DFT results

We ran r²SCAN on Si substituting for Ga (4-fold site) in Ca2TaIr4Ga3 (C222) (1 in 9) and found that its electronic density of states near the Fermi level (within about 0.4 eV) is 0.462 states/eV per atom. When BaPdS2 (Cmcm) is calculated with PBEsol, the V/N is 25 Å³/atom. We ran DD-r²SCANH on neutral V_Ga in orthorhombic B2Ga2O7Sr (Cmcm) (48-atom cell) and found that its net spin magnetisation per cell is 3 μ_B and its largest atomic spin magnetic moment is 0.770 μ_B. When the (110) surface of orthorhombic AsBiSe (Pnma) (7.0 Å film) is calculated with r²SCAN+D3(BJ)-ATM+SOC, the calculated band gap is 0.3 eV. When trigonal ruthenium palladium platinum oxide (RuPdPtO6) (P312) is calculated with PBEsol+DMFT, the max. long-lived d moment (PM state) is 1.696 μ_B and the maximum equal-time d-shell moment is 2.074 μ_B. We ran PET-OMAD-S (machine-learned potential) on monoclinic AsB4BiPSb (Pm) and found that its formation enthalpy is 0.3 eV per atom. When a neutral W-on-Nb antisite (site 2 of 5) in Nb14WZn (P4/mmm) (32-atom cell) is calculated with r²SCAN, the mean outward NN displacement Δr around the defect is -0.043 angstrom and the displacement d_max of the most displaced host atom is 0.048 angstrom. We ran PBEsol on neutral Zn_Pd in tetragonal Mg-La-Pd-Zn compound MgLaPd2Zn (I-4m2) (25-atom cell) and found that its electronic density of states near the Fermi level (within about 0.4 eV) is 0.525 states/eV per atom. When orthorhombic BaF4H2O2Te (Pmn21) is calculated with SevenNet-0 (machine-learned potential), the V/N is 14 Å³/atom. When the (100) surface of MgLa2SiO6 (I4/m) (5.4 Å film) is calculated with HSE06, the calculated band gap is 5.1 eV. When In_Al in rhombohedral bismuth ruthenium aluminum oxide (BiRu2AlO6) (R3) (1 in 4) is calculated with M06-SX, the net spin magnetisation per cell is 8 μ_B and the largest atomic spin magnetic moment is 1.549 μ_B. We ran PBEsol on tetragonal Hf-Sc-Ru-Ni compound Hf3Sc3Ru4Ni2 (I4/mmm) and found that its longitudinal sound velocity v_l (polycrystalline) is 5.154 km s⁻¹, its transverse elastic wave velocity in the polycrystal is 2.767 km s⁻¹ and its Debye temperature derived from elastic moduli is 365.5 K. When the (0001) surface of rhombohedral yttrium lutetium oxide (YLuO3) (R-3) (14.9 Å film) is calculated with HISS, the conduction band minimum below the vacuum level is 0.8 eV. When a (111)-oriented film of titanium trialuminide (TiAl3) (about 11 Å thick, with Pt for the outermost Al) is calculated with r²SCAN, the electronic density of states near the Fermi level (within about 0.2 eV) is 0.625 states/eV per atom. We ran HSE06 on a (001)-oriented film of Ca-Pt-Au compound Ca4PtAu (about 11 Å thick (on the ordered crystal's own axes), with Sr for the outermost Ca) and found that its calculated band gap is 0.0 eV. We ran rSCAN on monoclinic BiIr2SbSe2 (P21) and found that its effective mass of electrons is 0.28 mₑ. We ran HISS+SOC on the (001) surface of orthorhombic rubidium thallium gold iodide (RbTlAu2I4) (I222) (13.0 Å film) and found that its conduction band minimum below the vacuum level is 3.2 eV. When a free-standing 2D crystal of monoclinic ordered GaSe0.25S0.75 (C2/m) (2 layers) is calculated with HSE06+D3, the VBM depth below vacuum is 6.3 eV. When the (110) surface of Cs2GeBr6 (Fm-3m) (15.1 Å film) is calculated with HSE06, the calculated band gap is 2.2 eV. We ran r²SCAN on the (110) surface of CdSn3Se4 (P4/mmm) (5.9 Å film) and found that its average distance from each atom to its closest neighbor is 2.702 angstrom, its z_max − z_min of the slab's atomic positions is 3.225 angstrom and its smallest interatomic separation is 2.650 angstrom. We ran PBEsol on the (100) surface of orthorhombic tungsten diphosphide (WP2) (Cmc21) (4.7 Å film) and found that its WF is 4.7 eV. We ran EAM (force field) on orthorhombic Ti-Co-Ni compound Ti5Co6Ni (Immm) (remark: doubtful: it relaxed to a cell whose proportions differ from the given one's by over 8%) and found that its lowest optical phonon frequency at Γ (imaginary shown as negative) is 94.46 cm⁻¹. When monoclinic GeLi2PbS3Se (Cm) is calculated with SevenNet-0 (machine-learned potential), the K_0 is 21 GPa. We ran HSE12s on tetragonal Sc-Ni-Al compound ScNi2Al2 (P4/nmm) and found that its electronic density of states near the Fermi level (within about 0.2 eV) is 0.413 states/eV per atom. We ran SevenNet-l3i5 (machine-learned potential) on monoclinic ordered Al0.25Ga0.75SbO4 (C2) and found that its formation enthalpy is -1.7 eV per atom. When a free-standing 2D crystal of monoclinic ordered WSe1.5Te0.5 (Pm) (1 layer) is calculated with r²SCAN+rVV10 (remark: doubtful), the conduction band minimum below the vacuum level is 5.1 eV. We ran PBEsol on Hf3Sc3Au8 (Amm2) and found that its formation enthalpy is -0.7 eV per atom. When Bi_Ta (site 1 of 2) in trigonal CrSe4Ta2Te2 (P3m1) (1 in 8) is calculated with TM, the electronic density of states near the Fermi level (within about 0.4 eV) is 0.544 states/eV per atom, the spin polarization ratio near the Fermi energy is 21.75 %, the net spin magnetisation per cell is 7.642 μ_B and the largest atomic spin magnetic moment is 2.421 μ_B. We ran PBEsol on orthorhombic ordered CdS0.25Se0.75 (Amm2) and found that its V/N is 27 Å³/atom. We ran PBEsol on tetragonal manganese distannide (MnSn2) (I4/mcm) and found that its magnetization M is 0.7 μB per atom. We ran LDA on a neutral W vacancy (site 3 of 3) in W3VS7Te (P3m1) (36-atom cell, from the pure elements) (remark: doubtful: it includes the strain energy of another functional's geometry) and found that its defect formation energy is 6.1 eV. When rhombohedral Y-Zn-In compound Y4Zn3In (R-3m) is calculated with r²SCAN, the lattice parameter a is 5.113 angstrom and the unit-cell edge length c is 25.11 angstrom.